First-principles data

formula	symmetry	system	method	remark	result
orthorhombic Ta$_{2}$RuCo$_{5}$	No. 65	Ag replacing Ru, substitution level 1/4	MS-B86bl	-	electronic density of states near the Fermi level (within about 0.4 eV) 0.813 states/eV per atom
monoclinic HfPtS$_{3}$Se	No. 6	isolated sheet, thickness of 2 layers	rVV10	doubtful	electron affinity χ 5.65 eV
trigonal Cd$_{5}$ZnS$_{4}$Te$_{2}$	No. 156	P replacing Te (site 2 of 2), substitution level 1/8	HSE	doubtful: the run may have ended in a false, metastable or unconverged electronic or spin state	computed widest band gap in the vicinity of the Fermi level 0.602 eV; total spin moment per cell 0.000 μ_B; largest on-site spin moment 0.000 μ_B
monoclinic W$_{2}$P$_{3}$	No. 12	neutral P vacancy (site 1 of 3), supercell size: 30 atoms, chemical potential limit: W-rich	GGA-PBEsol	-	energy of formation 2.76 eV